Simulation summary

hcp Ru Σ7 (21-30)[0001] symmetric tilt GB with Cu at the boundary, 1.64 solute atoms/nm² by GGA-PBEsol (remark: the same calculation in r2SCAN missed its lab check) => lowest segregation energy E_seg,min with respect to the most stable solute site in bulk Ru (negative if bound) -0.75 eV